Relaxed structures from a DFT study of the reaction Pb (adatom) + Si (top layer) → Pb (top layer) + Si (adatom) (an adatom's exchange into the top layer) on clean Si0.75Ge0.25(001)-2×1, strained to the lattice of Si (−1.0%)

They can include metastable forms and reference structures, such as a clean host or a free molecule. Learned potentials proposed many of the starting structures, and made any amorphous part.

A slab (Ge27H32PbSi85), relaxed in r2SCAN+rVV10 with the first 64 atoms held:
145
Lattice="15.3748 0 0 0 15.3748 0 0 0 25" pbc="T T F"
H 1.922 0.796 6.033
H 5.766 0.796 6.033
H 9.609 0.796 6.033
H 13.453 0.758 6
H 1.922 3.047 6.033
H 5.766 3.047 6.033
H 9.609 3.047 6.033
H 13.453 3.085 6
H 1.922 4.64 6.033
H 5.766 4.64 6.033
H 9.609 4.602 6
H 13.453 4.602 6
H 1.922 6.891 6.033
H 5.766 6.891 6.033
H 9.609 6.929 6
H 13.453 6.929 6
H 1.922 8.446 6
H 5.766 8.483 6.033
H 9.609 8.483 6.033
H 13.453 8.483 6.033
H 5.766 10.735 6.033
H 9.609 10.735 6.033
H 13.453 10.735 6.033
H 1.922 10.773 6
H 1.922 12.327 6.033
H 5.766 12.327 6.033
H 9.609 12.327 6.033
H 13.453 12.327 6.033
H 1.922 14.579 6.033
H 5.766 14.579 6.033
H 9.609 14.579 6.033
H 13.453 14.579 6.033
Si 1.922 1.922 7.009
Si 5.766 1.922 7.009
Si 9.609 1.922 7.009
Ge 13.453 1.922 7.009
Si 1.922 5.766 7.009
Si 5.766 5.766 7.009
Ge 9.609 5.766 7.009
Ge 13.453 5.766 7.009
Ge 1.922 9.609 7.009
Si 5.766 9.609 7.009
Si 9.609 9.609 7.009
Si 13.453 9.609 7.009
Si 1.922 13.453 7.009
Si 5.766 13.453 7.009
Si 9.609 13.453 7.009
Si 13.453 13.453 7.009
Si 0 1.922 8.391
Ge 3.844 1.922 8.391
Si 7.687 1.922 8.391
Si 11.531 1.922 8.391
Ge 0 5.766 8.391
Si 3.844 5.766 8.391
Si 7.687 5.766 8.391
Si 11.531 5.766 8.391
Si 0 9.609 8.391
Si 3.844 9.609 8.391
Si 7.687 9.609 8.391
Si 11.531 9.609 8.391
Ge 0 13.453 8.391
Ge 3.844 13.453 8.391
Si 7.687 13.453 8.391
Si 11.531 13.453 8.391
Si 11.561 3.847 9.741
Si 7.613 3.852 9.746
Si 3.893 7.689 9.748
Si 7.644 11.532 9.738
Si 11.53 11.53 9.736
Si 7.684 -0.001 9.775
Ge 11.576 -0.001 9.803
Si 15.35 0.022 9.783
Si 15.325 3.816 9.774
Si 3.846 3.867 9.771
Si 0.031 7.708 9.752
Ge 7.659 7.679 9.791
Ge 11.57 7.686 9.779
Si 3.841 11.512 9.761
Si 15.35 11.512 9.756
Ge 3.909 15.371 9.844
Si 1.964 7.694 11.045
Si 1.902 11.536 11.048
Si 9.581 11.558 11.019
Si 1.908 0.004 11.082
Si 1.893 3.836 11.053
Ge 9.584 3.851 11.067
Si 9.623 7.686 11.112
Si 9.605 15.362 11.117
Si 5.731 3.848 11.197
Si 13.426 3.798 11.201
Si 5.745 7.692 11.224
Ge 13.536 7.693 11.233
Ge 5.738 11.562 11.228
Ge 13.439 11.551 11.209
Si 5.841 15.349 11.269
Si 13.496 15.366 11.264
Si 9.543 9.642 12.346
Si 1.912 1.923 12.398
Si 9.597 1.916 12.442
Si 1.917 5.766 12.374
Si 1.915 9.617 12.381
Si 9.616 13.424 12.419
Si 1.92 13.454 12.399
Si 9.64 5.791 12.466
Si 13.411 1.913 12.636
Si 13.475 9.622 12.634
Ge 5.74 1.935 12.661
Ge 13.495 5.709 12.674
Ge 5.732 5.766 12.66
Ge 5.752 9.591 12.694
Si 5.798 13.47 12.705
Si 13.465 13.463 12.678
Si 11.405 9.615 13.739
Si 3.699 1.826 13.943
Si 11.433 1.816 13.938
Si 3.693 5.873 13.944
Si 3.691 9.471 13.945
Si 0.093 9.717 13.913
Si 0.095 13.324 13.926
Si 3.745 13.588 13.917
Ge 0.051 2.011 13.959
Ge 7.775 2.036 14.042
Si 0.152 5.635 13.955
Ge 7.784 5.679 14.039
Si 11.481 5.826 13.978
Si 7.805 9.803 13.952
Si 7.823 13.31 13.956
Ge 11.433 13.439 13.993
Si 2.825 3.847 14.677
Si 0.975 7.69 14.667
Si 8.636 7.779 14.669
Si 0.977 15.332 14.7
Si 8.699 15.337 14.678
Si 10.584 3.822 14.753
Ge 2.848 11.54 14.756
Si 10.913 7.776 15.209
Si 10.706 11.437 15.164
Si 3.185 7.678 15.405
Si 0.521 11.516 15.418
Si 10.91 15.372 15.381
Ge 3.262 0.002 15.533
Si 0.625 3.855 15.458
Si 8.3 11.533 15.492
Ge 8.322 3.851 15.69
Pb 12.464 9.81 16.467

A slab (Ge27H32PbSi85), relaxed in r2SCAN+rVV10 with the first 64 atoms held:
145
Lattice="15.3748 0 0 0 15.3748 0 0 0 25" pbc="T T F"
H 1.922 0.796 6.033
H 5.766 0.796 6.033
H 9.609 0.796 6.033
H 13.453 0.758 6
H 1.922 3.047 6.033
H 5.766 3.047 6.033
H 9.609 3.047 6.033
H 13.453 3.085 6
H 1.922 4.64 6.033
H 5.766 4.64 6.033
H 9.609 4.602 6
H 13.453 4.602 6
H 1.922 6.891 6.033
H 5.766 6.891 6.033
H 9.609 6.929 6
H 13.453 6.929 6
H 1.922 8.446 6
H 5.766 8.483 6.033
H 9.609 8.483 6.033
H 13.453 8.483 6.033
H 5.766 10.735 6.033
H 9.609 10.735 6.033
H 13.453 10.735 6.033
H 1.922 10.773 6
H 1.922 12.327 6.033
H 5.766 12.327 6.033
H 9.609 12.327 6.033
H 13.453 12.327 6.033
H 1.922 14.579 6.033
H 5.766 14.579 6.033
H 9.609 14.579 6.033
H 13.453 14.579 6.033
Si 1.922 1.922 7.009
Si 5.766 1.922 7.009
Si 9.609 1.922 7.009
Ge 13.453 1.922 7.009
Si 1.922 5.766 7.009
Si 5.766 5.766 7.009
Ge 9.609 5.766 7.009
Ge 13.453 5.766 7.009
Ge 1.922 9.609 7.009
Si 5.766 9.609 7.009
Si 9.609 9.609 7.009
Si 13.453 9.609 7.009
Si 1.922 13.453 7.009
Si 5.766 13.453 7.009
Si 9.609 13.453 7.009
Si 13.453 13.453 7.009
Si 0 1.922 8.391
Ge 3.844 1.922 8.391
Si 7.687 1.922 8.391
Si 11.531 1.922 8.391
Ge 0 5.766 8.391
Si 3.844 5.766 8.391
Si 7.687 5.766 8.391
Si 11.531 5.766 8.391
Si 0 9.609 8.391
Si 3.844 9.609 8.391
Si 7.687 9.609 8.391
Si 11.531 9.609 8.391
Ge 0 13.453 8.391
Ge 3.844 13.453 8.391
Si 7.687 13.453 8.391
Si 11.531 13.453 8.391
Si 7.61 3.842 9.729
Si 11.557 3.839 9.732
Si 3.897 7.698 9.744
Si 7.644 11.525 9.746
Si 11.535 11.53 9.739
Ge 11.591 0.004 9.799
Si 15.363 0.032 9.786
Si 15.318 3.811 9.769
Si 3.847 3.857 9.761
Si 0.018 7.721 9.76
Ge 7.678 7.688 9.796
Ge 11.579 7.69 9.782
Si 3.836 11.507 9.769
Si 15.355 11.502 9.776
Si 7.674 15.373 9.758
Ge 3.895 0.001 9.852
Si 1.892 3.827 11.031
Ge 9.574 3.842 11.041
Si 1.964 7.74 11.029
Si 9.586 11.522 11.021
Si 1.903 0.03 11.12
Si 9.644 7.68 11.124
Si 1.911 11.519 11.082
Si 9.6 15.371 11.078
Si 5.735 3.834 11.174
Si 13.416 3.805 11.192
Si 5.757 7.701 11.213
Ge 5.733 11.532 11.244
Ge 13.431 11.53 11.234
Si 13.514 0.017 11.266
Ge 13.524 7.726 11.264
Si 5.839 15.333 11.257
Si 1.898 5.781 12.265
Si 9.591 1.907 12.415
Si 9.625 5.756 12.446
Si 9.617 9.63 12.399
Si 9.584 13.43 12.364
Si 1.916 13.461 12.397
Si 1.887 1.965 12.461
Si 1.899 9.609 12.452
Ge 5.746 1.916 12.636
Ge 5.763 5.76 12.605
Si 13.496 13.478 12.648
Si 13.409 1.937 12.656
Ge 13.461 5.711 12.652
Ge 5.745 9.563 12.743
Si 13.469 9.639 12.731
Si 5.778 13.455 12.698
Si 0.17 5.77 13.806
Si 3.692 5.822 13.784
Si 11.408 1.835 13.92
Si 11.435 9.5 13.943
Si 7.809 13.321 13.932
Si 0.106 13.353 13.93
Si 3.731 13.539 13.912
Ge 11.451 13.552 13.926
Si 3.737 1.758 13.96
Ge 7.768 2.036 14.024
Ge 7.778 5.675 14.022
Si 11.447 5.856 13.966
Si 3.682 9.419 14.04
Si 0.115 9.705 13.975
Si 7.833 9.732 13.964
Ge 0.018 2.053 14.064
Si 2.909 3.804 14.573
Si 10.568 3.853 14.726
Si 8.725 7.723 14.706
Si 10.528 11.504 14.698
Si 8.693 15.347 14.673
Si 0.98 15.361 14.727
Ge 2.819 11.502 14.779
Si 0.608 7.676 15.061
Si 0.719 4.042 15.335
Si 3.027 7.514 15.27
Si 10.908 0.028 15.407
Si 10.949 7.689 15.403
Si 0.525 11.549 15.43
Si 8.306 11.539 15.437
Ge 3.271 15.325 15.539
Ge 8.305 3.85 15.677
Pb 1.372 6.363 17.325

A slab (Ge27H32PbSi85), relaxed in r2SCAN+rVV10 with the first 64 atoms held:
145
Lattice="15.3748 0 0 0 15.3748 0 0 0 25" pbc="T T F"
H 1.922 0.796 6.033
H 5.766 0.796 6.033
H 9.609 0.796 6.033
H 13.453 0.758 6
H 1.922 3.047 6.033
H 5.766 3.047 6.033
H 9.609 3.047 6.033
H 13.453 3.085 6
H 1.922 4.64 6.033
H 5.766 4.64 6.033
H 9.609 4.602 6
H 13.453 4.602 6
H 1.922 6.891 6.033
H 5.766 6.891 6.033
H 9.609 6.929 6
H 13.453 6.929 6
H 1.922 8.446 6
H 5.766 8.483 6.033
H 9.609 8.483 6.033
H 13.453 8.483 6.033
H 5.766 10.735 6.033
H 9.609 10.735 6.033
H 13.453 10.735 6.033
H 1.922 10.773 6
H 1.922 12.327 6.033
H 5.766 12.327 6.033
H 9.609 12.327 6.033
H 13.453 12.327 6.033
H 1.922 14.579 6.033
H 5.766 14.579 6.033
H 9.609 14.579 6.033
H 13.453 14.579 6.033
Si 1.922 1.922 7.009
Si 5.766 1.922 7.009
Si 9.609 1.922 7.009
Ge 13.453 1.922 7.009
Si 1.922 5.766 7.009
Si 5.766 5.766 7.009
Ge 9.609 5.766 7.009
Ge 13.453 5.766 7.009
Ge 1.922 9.609 7.009
Si 5.766 9.609 7.009
Si 9.609 9.609 7.009
Si 13.453 9.609 7.009
Si 1.922 13.453 7.009
Si 5.766 13.453 7.009
Si 9.609 13.453 7.009
Si 13.453 13.453 7.009
Si 0 1.922 8.391
Ge 3.844 1.922 8.391
Si 7.687 1.922 8.391
Si 11.531 1.922 8.391
Ge 0 5.766 8.391
Si 3.844 5.766 8.391
Si 7.687 5.766 8.391
Si 11.531 5.766 8.391
Si 0 9.609 8.391
Si 3.844 9.609 8.391
Si 7.687 9.609 8.391
Si 11.531 9.609 8.391
Ge 0 13.453 8.391
Ge 3.844 13.453 8.391
Si 7.687 13.453 8.391
Si 11.531 13.453 8.391
Si 7.597 3.843 9.735
Si 11.559 3.841 9.735
Si 3.892 7.694 9.748
Si 7.662 11.524 9.75
Si 11.531 11.525 9.744
Si 7.684 0.004 9.774
Ge 11.579 0.001 9.802
Si 15.353 0.028 9.782
Si 15.326 3.811 9.767
Si 3.845 3.864 9.768
Si 0.028 7.719 9.755
Ge 7.652 7.692 9.786
Ge 11.57 7.689 9.778
Si 3.846 11.509 9.766
Si 15.35 11.507 9.764
Ge 3.913 15.372 9.845
Si 1.891 3.833 11.046
Ge 9.568 3.796 11.038
Si 1.962 7.699 11.046
Si 1.911 0.012 11.082
Si 9.606 0.012 11.114
Si 9.617 7.69 11.098
Si 1.906 11.534 11.055
Si 9.596 11.509 11.052
Si 5.723 3.841 11.194
Si 13.432 3.785 11.185
Si 5.744 7.692 11.226
Ge 13.531 7.731 11.239
Ge 13.433 11.54 11.226
Ge 5.751 11.557 11.236
Si 13.5 0.019 11.261
Si 5.844 15.364 11.272
Si 1.912 1.93 12.404
Si 1.906 5.762 12.361
Si 9.542 5.754 12.353
Si 1.931 9.615 12.395
Si 9.642 9.595 12.434
Si 9.594 13.427 12.377
Si 1.927 13.461 12.393
Si 9.632 1.911 12.485
Ge 13.479 5.72 12.612
Ge 5.712 5.763 12.647
Si 13.502 13.479 12.647
Ge 5.756 1.942 12.681
Si 13.384 1.925 12.662
Ge 5.778 9.587 12.712
Si 13.487 9.637 12.703
Si 5.797 13.476 12.699
Si 11.376 5.737 13.753
Si 0.124 5.66 13.923
Si 3.674 5.867 13.933
Si 0.125 9.742 13.945
Si 0.114 13.343 13.928
Si 7.826 13.349 13.941
Si 3.752 13.599 13.911
Ge 11.468 13.563 13.937
Si 3.698 1.837 13.95
Si 11.418 1.93 13.997
Ge 0.038 2.029 13.954
Ge 7.773 5.636 13.99
Si 3.713 9.465 13.961
Si 11.488 9.522 13.965
Si 7.838 9.747 13.994
Ge 7.794 2.078 14.067
Si 8.707 0.003 14.68
Si 2.803 3.852 14.695
Si 0.973 7.697 14.672
Si 8.649 7.696 14.678
Ge 2.874 11.546 14.741
Si 10.55 11.523 14.718
Si 0.979 15.361 14.701
Si 10.832 3.907 15.17
Si 10.93 7.593 15.224
Si 10.918 0.048 15.386
Si 0.575 3.886 15.442
Si 3.185 7.664 15.408
Si 0.573 11.549 15.434
Si 8.326 11.562 15.44
Ge 3.264 0.009 15.533
Ge 8.377 3.9 15.704
Pb 12.591 5.588 16.439

A slab (Ge27H32PbSi85), relaxed in r2SCAN+rVV10 with the first 64 atoms held:
145
Lattice="15.3748 0 0 0 15.3748 0 0 0 25" pbc="T T F"
H 1.922 0.796 6.033
H 5.766 0.796 6.033
H 9.609 0.796 6.033
H 13.453 0.758 6
H 1.922 3.047 6.033
H 5.766 3.047 6.033
H 9.609 3.047 6.033
H 13.453 3.085 6
H 1.922 4.64 6.033
H 5.766 4.64 6.033
H 9.609 4.602 6
H 13.453 4.602 6
H 1.922 6.891 6.033
H 5.766 6.891 6.033
H 9.609 6.929 6
H 13.453 6.929 6
H 1.922 8.446 6
H 5.766 8.483 6.033
H 9.609 8.483 6.033
H 13.453 8.483 6.033
H 5.766 10.735 6.033
H 9.609 10.735 6.033
H 13.453 10.735 6.033
H 1.922 10.773 6
H 1.922 12.327 6.033
H 5.766 12.327 6.033
H 9.609 12.327 6.033
H 13.453 12.327 6.033
H 1.922 14.579 6.033
H 5.766 14.579 6.033
H 9.609 14.579 6.033
H 13.453 14.579 6.033
Si 1.922 1.922 7.009
Si 5.766 1.922 7.009
Si 9.609 1.922 7.009
Ge 13.453 1.922 7.009
Si 1.922 5.766 7.009
Si 5.766 5.766 7.009
Ge 9.609 5.766 7.009
Ge 13.453 5.766 7.009
Ge 1.922 9.609 7.009
Si 5.766 9.609 7.009
Si 9.609 9.609 7.009
Si 13.453 9.609 7.009
Si 1.922 13.453 7.009
Si 5.766 13.453 7.009
Si 9.609 13.453 7.009
Si 13.453 13.453 7.009
Si 0 1.922 8.391
Ge 3.844 1.922 8.391
Si 7.687 1.922 8.391
Si 11.531 1.922 8.391
Ge 0 5.766 8.391
Si 3.844 5.766 8.391
Si 7.687 5.766 8.391
Si 11.531 5.766 8.391
Si 0 9.609 8.391
Si 3.844 9.609 8.391
Si 7.687 9.609 8.391
Si 11.531 9.609 8.391
Ge 0 13.453 8.391
Ge 3.844 13.453 8.391
Si 7.687 13.453 8.391
Si 11.531 13.453 8.391
Si 7.609 3.845 9.746
Si 11.553 3.843 9.749
Si 3.893 7.689 9.748
Si 7.66 11.529 9.735
Si 11.545 11.526 9.734
Ge 3.9 0.003 9.831
Si 7.676 0.002 9.759
Ge 11.593 0.002 9.794
Si 15.358 0.028 9.771
Si 15.319 3.816 9.777
Si 3.849 3.864 9.779
Si 0.02 7.714 9.764
Ge 7.674 7.688 9.8
Ge 11.569 7.691 9.794
Si 3.832 11.503 9.752
Si 15.349 11.504 9.763
Si 1.961 7.694 11.045
Si 9.602 11.532 11.018
Si 1.907 0.014 11.074
Si 9.606 0.036 11.077
Si 1.888 3.836 11.056
Ge 9.57 3.836 11.073
Si 9.631 7.7 11.148
Si 1.904 11.529 11.055
Si 5.827 0.003 11.239
Si 13.516 0.015 11.249
Si 5.736 3.831 11.208
Si 13.421 3.806 11.21
Si 5.75 7.676 11.219
Ge 5.739 11.534 11.197
Ge 13.438 11.528 11.229
Ge 13.527 7.706 11.27
Si 9.662 13.453 12.321
Si 1.909 1.921 12.405
Si 1.907 5.766 12.375
Si 1.919 9.61 12.393
Si 9.612 9.668 12.429
Si 1.93 13.463 12.38
Si 9.569 1.908 12.468
Si 9.617 5.774 12.456
Si 13.397 1.921 12.645
Si 5.764 13.467 12.607
Si 13.527 13.476 12.634
Ge 5.766 1.922 12.693
Ge 13.464 5.713 12.699
Ge 5.733 5.755 12.661
Ge 5.748 9.576 12.685
Si 13.472 9.626 12.716
Si 7.823 13.439 13.74
Si 3.706 1.819 13.939
Si 11.411 1.818 13.943
Si 3.691 5.862 13.935
Si 0.132 13.339 13.923
Si 3.765 13.587 13.884
Ge 11.493 13.613 13.913
Ge 0.044 2.022 13.969
Ge 7.773 5.633 14.043
Si 0.143 5.65 13.959
Si 11.423 5.838 13.977
Si 3.705 9.447 13.952
Si 11.451 9.493 13.96
Si 0.121 9.729 13.953
Si 7.789 9.683 13.966
Ge 7.803 1.912 14.089
Si 2.827 3.837 14.677
Si 10.555 3.821 14.734
Si 0.998 7.692 14.68
Si 8.709 7.684 14.723
Ge 2.894 11.536 14.73
Si 10.647 11.55 14.656
Si 0.994 15.353 14.708
Si 8.365 11.609 15.208
Si 8.525 15.247 15.16
Si 3.209 7.657 15.419
Si 10.933 7.681 15.404
Si 0.594 11.545 15.427
Si 10.926 0.014 15.457
Si 0.629 3.868 15.456
Ge 3.299 15.364 15.521
Ge 8.31 3.8 15.675
Pb 6.839 13.578 16.506

A slab (Ge27H32PbSi85), relaxed in r2SCAN+rVV10 with the first 64 atoms held:
145
Lattice="15.3748 0 0 0 15.3748 0 0 0 25" pbc="T T F"
H 1.922 0.796 6.033
H 5.766 0.796 6.033
H 9.609 0.796 6.033
H 13.453 0.758 6
H 1.922 3.047 6.033
H 5.766 3.047 6.033
H 9.609 3.047 6.033
H 13.453 3.085 6
H 1.922 4.64 6.033
H 5.766 4.64 6.033
H 9.609 4.602 6
H 13.453 4.602 6
H 1.922 6.891 6.033
H 5.766 6.891 6.033
H 9.609 6.929 6
H 13.453 6.929 6
H 1.922 8.446 6
H 5.766 8.483 6.033
H 9.609 8.483 6.033
H 13.453 8.483 6.033
H 5.766 10.735 6.033
H 9.609 10.735 6.033
H 13.453 10.735 6.033
H 1.922 10.773 6
H 1.922 12.327 6.033
H 5.766 12.327 6.033
H 9.609 12.327 6.033
H 13.453 12.327 6.033
H 1.922 14.579 6.033
H 5.766 14.579 6.033
H 9.609 14.579 6.033
H 13.453 14.579 6.033
Si 1.922 1.922 7.009
Si 5.766 1.922 7.009
Si 9.609 1.922 7.009
Ge 13.453 1.922 7.009
Si 1.922 5.766 7.009
Si 5.766 5.766 7.009
Ge 9.609 5.766 7.009
Ge 13.453 5.766 7.009
Ge 1.922 9.609 7.009
Si 5.766 9.609 7.009
Si 9.609 9.609 7.009
Si 13.453 9.609 7.009
Si 1.922 13.453 7.009
Si 5.766 13.453 7.009
Si 9.609 13.453 7.009
Si 13.453 13.453 7.009
Si 0 1.922 8.391
Ge 3.844 1.922 8.391
Si 7.687 1.922 8.391
Si 11.531 1.922 8.391
Ge 0 5.766 8.391
Si 3.844 5.766 8.391
Si 7.687 5.766 8.391
Si 11.531 5.766 8.391
Si 0 9.609 8.391
Si 3.844 9.609 8.391
Si 7.687 9.609 8.391
Si 11.531 9.609 8.391
Ge 0 13.453 8.391
Ge 3.844 13.453 8.391
Si 7.687 13.453 8.391
Si 11.531 13.453 8.391
Si 7.608 3.849 9.745
Si 3.892 7.684 9.739
Si 7.66 11.53 9.735
Si 11.545 11.534 9.733
Si 15.352 0.026 9.774
Si 11.551 3.845 9.75
Si 15.319 3.817 9.779
Si 3.848 3.871 9.78
Si 0.027 7.712 9.76
Ge 7.68 7.684 9.798
Ge 11.588 7.684 9.784
Si 3.834 11.514 9.752
Si 15.349 11.508 9.763
Ge 3.901 15.372 9.839
Si 7.672 15.372 9.763
Ge 11.574 15.371 9.804
Si 1.967 7.691 11.04
Si 9.602 11.52 11.016
Si 1.903 0.013 11.079
Si 1.887 3.842 11.057
Ge 9.567 3.853 11.075
Si 9.652 7.65 11.126
Si 1.904 11.532 11.055
Si 9.588 15.361 11.102
Si 13.42 3.815 11.212
Si 5.736 3.868 11.207
Si 5.744 7.662 11.2
Ge 13.438 11.529 11.229
Ge 5.74 11.573 11.197
Si 13.503 0.012 11.255
Ge 13.541 7.701 11.264
Si 5.834 15.367 11.255
Si 1.904 1.926 12.401
Si 9.583 1.9 12.434
Si 1.915 5.772 12.382
Si 1.934 9.609 12.383
Si 9.709 9.62 12.355
Si 9.574 13.403 12.39
Si 1.914 13.462 12.388
Si 9.601 5.765 12.496
Si 13.4 1.924 12.643
Ge 5.754 9.587 12.614
Si 13.503 13.475 12.646
Ge 5.729 1.943 12.654
Ge 13.462 5.718 12.706
Ge 5.772 5.776 12.697
Si 13.494 9.622 12.702
Si 5.76 13.48 12.672
Si 7.858 9.604 13.758
Si 3.693 1.836 13.94
Si 11.405 1.847 13.926
Si 3.709 5.879 13.934
Si 11.483 9.441 13.939
Si 3.736 9.465 13.929
Si 0.14 9.72 13.94
Si 0.113 13.336 13.934
Si 7.764 13.372 13.936
Si 3.736 13.607 13.905
Ge 11.462 13.556 13.937
Ge 0.04 2.029 13.968
Ge 7.753 2.075 14.042
Si 0.148 5.658 13.964
Si 11.43 5.869 14
Ge 7.82 5.794 14.095
Si 8.677 0.013 14.69
Si 2.831 3.862 14.678
Si 10.558 3.865 14.737
Si 1.02 7.694 14.693
Ge 2.893 11.538 14.726
Si 10.643 11.462 14.658
Si 0.977 15.356 14.701
Si 8.56 7.818 15.19
Si 8.361 11.461 15.205
Si 10.897 0.035 15.402
Si 3.25 7.682 15.41
Si 0.594 11.531 15.422
Ge 3.266 0.014 15.535
Si 0.632 3.873 15.457
Si 10.964 7.703 15.46
Ge 8.311 3.888 15.674
Pb 6.848 9.485 16.509

A slab (Ge27H32PbSi85), relaxed in r2SCAN+rVV10 with the first 64 atoms held:
145
Lattice="15.3748 0 0 0 15.3748 0 0 0 25" pbc="T T F"
H 1.922 0.796 6.033
H 5.766 0.796 6.033
H 9.609 0.796 6.033
H 13.453 0.758 6
H 1.922 3.047 6.033
H 5.766 3.047 6.033
H 9.609 3.047 6.033
H 13.453 3.085 6
H 1.922 4.64 6.033
H 5.766 4.64 6.033
H 9.609 4.602 6
H 13.453 4.602 6
H 1.922 6.891 6.033
H 5.766 6.891 6.033
H 9.609 6.929 6
H 13.453 6.929 6
H 1.922 8.446 6
H 5.766 8.483 6.033
H 9.609 8.483 6.033
H 13.453 8.483 6.033
H 5.766 10.735 6.033
H 9.609 10.735 6.033
H 13.453 10.735 6.033
H 1.922 10.773 6
H 1.922 12.327 6.033
H 5.766 12.327 6.033
H 9.609 12.327 6.033
H 13.453 12.327 6.033
H 1.922 14.579 6.033
H 5.766 14.579 6.033
H 9.609 14.579 6.033
H 13.453 14.579 6.033
Si 1.922 1.922 7.009
Si 5.766 1.922 7.009
Si 9.609 1.922 7.009
Ge 13.453 1.922 7.009
Si 1.922 5.766 7.009
Si 5.766 5.766 7.009
Ge 9.609 5.766 7.009
Ge 13.453 5.766 7.009
Ge 1.922 9.609 7.009
Si 5.766 9.609 7.009
Si 9.609 9.609 7.009
Si 13.453 9.609 7.009
Si 1.922 13.453 7.009
Si 5.766 13.453 7.009
Si 9.609 13.453 7.009
Si 13.453 13.453 7.009
Si 0 1.922 8.391
Ge 3.844 1.922 8.391
Si 7.687 1.922 8.391
Si 11.531 1.922 8.391
Ge 0 5.766 8.391
Si 3.844 5.766 8.391
Si 7.687 5.766 8.391
Si 11.531 5.766 8.391
Si 0 9.609 8.391
Si 3.844 9.609 8.391
Si 7.687 9.609 8.391
Si 11.531 9.609 8.391
Ge 0 13.453 8.391
Ge 3.844 13.453 8.391
Si 7.687 13.453 8.391
Si 11.531 13.453 8.391
Si 7.604 3.845 9.734
Si 11.554 3.838 9.728
Si 3.903 7.695 9.749
Si 7.648 11.528 9.742
Si 11.541 11.527 9.745
Si 7.668 0.002 9.761
Ge 11.582 0 9.794
Si 15.357 0.029 9.777
Si 15.331 3.816 9.77
Si 3.855 3.863 9.764
Si 0.029 7.715 9.763
Ge 7.673 7.686 9.795
Ge 11.576 7.691 9.774
Si 3.831 11.507 9.778
Si 15.354 11.504 9.774
Ge 3.894 0.001 9.851
Si 1.905 3.843 11.044
Ge 9.573 3.836 11.041
Si 1.974 7.731 11.044
Si 9.588 11.519 11.022
Si 1.895 0.022 11.105
Si 9.642 7.684 11.114
Si 1.897 11.518 11.092
Si 9.595 15.372 11.078
Si 13.419 3.789 11.174
Si 5.735 3.853 11.192
Si 5.761 7.702 11.225
Ge 13.522 7.737 11.244
Ge 5.744 11.547 11.237
Ge 13.441 11.514 11.244
Si 13.504 15.371 11.247
Si 5.833 15.351 11.265
Si 1.997 5.781 12.322
Si 9.584 1.906 12.424
Si 1.894 1.958 12.424
Si 9.63 5.761 12.428
Si 1.896 9.606 12.449
Si 9.629 9.625 12.403
Si 9.583 13.43 12.361
Si 1.914 13.468 12.408
Si 13.392 1.913 12.621
Ge 13.459 5.713 12.606
Ge 5.753 5.771 12.647
Si 13.499 13.467 12.648
Ge 5.73 1.938 12.655
Ge 5.762 9.585 12.725
Si 13.496 9.617 12.747
Si 5.776 13.47 12.698
Si 0.178 5.771 13.754
Si 11.414 1.82 13.916
Si 11.458 5.844 13.936
Si 3.726 5.932 13.937
Si 11.453 9.492 13.939
Si 0.098 13.313 13.948
Si 7.809 13.331 13.927
Ge 11.451 13.543 13.917
Si 3.734 13.579 13.921
Si 3.696 1.828 13.957
Ge 0.007 1.993 13.974
Ge 7.762 2.048 14.037
Ge 7.803 5.689 14.02
Si 3.7 9.434 13.984
Si 0.135 9.612 14.013
Si 7.844 9.736 13.97
Si 10.597 3.843 14.726
Si 2.921 3.895 14.652
Si 8.753 7.732 14.721
Ge 2.866 11.515 14.745
Si 10.536 11.494 14.695
Si 0.971 15.321 14.72
Si 8.693 15.357 14.672
Si 0.803 7.625 15.145
Si 0.661 3.952 15.248
Si 10.91 0.018 15.404
Si 11 7.672 15.395
Si 0.575 11.501 15.408
Si 8.317 11.548 15.433
Si 3.209 7.653 15.483
Ge 3.258 15.373 15.538
Ge 8.333 3.866 15.678
Pb 14.45 5.976 16.472
